First-principles data

| crystal | symmetry | system | method | remark | result |
|---|---|---|---|---|---|
| Pb2SrTe3 (11-20) | P-3m1, trigonal | 11.5 Å film | LDA | - | EA 3.8 eV |
| Ca4SrBaP4 | C2/m, monoclinic | - | GGA-PBEsol | doubtful: it relaxed to a cell whose proportions differ from the given one's by over 8% | electron effective mass m* 0.63 mₑ |
| AlInSe3 | - | 2D slab | v2-sregTM | - | theoretical widest DOS gap near the Fermi level EF 1.433 eV; theoretical highest occupied to lowest unoccupied eigenvalue gap 1.433 eV |
| Al4Ru5Mn | P4/mmm, tetragonal | - | GGA-PBEsol | - | magnetic moment per atom 0.2 μB per atom |
| Ag2Te2S | P-1, triclinic | Bi_Te defect (next to 3 Ag and 1 Te), 1 in 12 | r²SCAN+D3(BJ) | - | substitutional energy 0.3 eV |
| Pd2BaGe (11-20) | P63/mmc, hexagonal | 10.9 Å film | PET-OMat-S (machine-learned potential) | - | γ_surf 0.7 J m⁻² |
| ordered HgSe0.4Te0.6 (1 0 0) | I-4m2, tetragonal | 9.0 Å film | r²SCAN | - | EA 4.5 eV |
| La3Rh2 | R-3 | Hf substituting for La (4-fold site), 1 in 18 | SevenNet-l3i5 (machine-learned potential) | - | substitutional energy 0.5 eV |
| Ba4Mg2RhCu | P-6m2 | Au substituting for Cu, 1 in 4 | GGA-PBEsol | - | density of states N(E) averaged over approximately EF ± 0.4 eV 0.872 states/eV per atom |
| Co5Ni2Ga | Amm2 | neutral Ni-on-Co antisite (site 1 of 3), 32-atom cell, from the pure elements | SevenNet-0 (machine-learned potential) | - | ΔEf 0.1 eV |
| Ni3Ti2Si4 | P-3m1, trigonal | Hf_Ti defect, 1 in 8 | r²SCAN+SOC | - | density of states N(E) averaged over approximately EF ± 0.4 eV 0.381 states/eV per atom |
| InAgP2Se6 | P-31c, trigonal | 2D slab, 2 layers | rVV10 | - | energy of cleavage 0.4 J m⁻² |